{"compound": "BaAu3Si", "space_group": "P4/nmm", "method": "r²SCAN", "theoretical density [g/cm3]": 11.03, "energy relative to the most stable decomposition products [meV per atom]": -42, "E_coh [eV atom⁻¹]": 4.01, "DOS at the Fermi level [per eV per atom]": 0.50}